SevenNet-0 (machine-learned potential) gives a B substitutional on C (B_C) in ZrTiCSe (P6₃mc) (site fraction 1/8) a substitution energy of 0.00 eV.
HSE06 predicts that Sc substituting for Bi in Bi4Si3O12 (I-43d) (1 in 8) has a substitution energy of -5.56 eV.
MACE-MPA-0 (machine-learned potential) gives a Ca substitutional on Gd (Ca_Gd) in Mg₃Gd (Fm3̄m) (site fraction 1/8) (remark: not the ground state) a substitution energy of 0.13 eV.
r2SCAN+SOC predicts that Sc substituting for Ca in CaCu3S3 (R-3) (1 in 8) (remark: doubtful: it includes the strain energy of another functional's geometry) has a substitution energy of -0.39 eV.
r2SCAN gives a Si substitutional on P (Si_P) in BaAs₂P (C2/m) (site fraction 1/8) a substitution energy of 0.98 eV.
PBEsol predicts that W substituting for Hf in HfMnAu4 (P4/mmm) (1 in 4) has a substitution energy of 3.17 eV.
AM05 gives a Te substitutional on P (Te_P) in Al₂PBi (I4̄2d) (site fraction 1/8) (remark: doubtful: it includes the strain energy of another functional's geometry) a substitution energy of 1.10 eV.
r2SCAN+rVV10 gives a Co substitutional on Ni (Co_Ni) in ZrNiB₄ (Cmmm) (site fraction 1/4) a substitution energy of -0.25 eV.